PBE gives Pt5CdAs [P4/mmm, No. 123] (fixed Pt5InAs cell) a mean distance to the nearest neighbour of 2.637 Å and a mean distance from the Cd site to its 12 nearest neighbours of 2.876 Å.
PBEsol gives zinc tin nitride [R3m, No. 160] (fixed ZnGeN2 cell) a mean distance to the nearest neighbour of 1.932 Å and a mean distance from the Sn site to its 4 nearest neighbours of 2.001 Å.
PBEsol gives WRuO4 [P-421m, No. 113] (biaxially strained by +3% in the (001) plane, cell otherwise fixed) a mean distance to the nearest neighbour of 1.972 Å, a shortest distance from O to its first shell of neighbours of 1.913 Å and a longest distance from O to its first shell of neighbours of 2.106 Å.
PBEsol predicts that Ti7V [P-6m2] (+2% biaxial strain in the (0001) plane, other dimensions held) has a mean distance to the nearest neighbour of 2.809 Å, a shortest distance from V to its first shell of neighbours of 2.718 Å and a longest distance from V to its first shell of neighbours of 2.932 Å.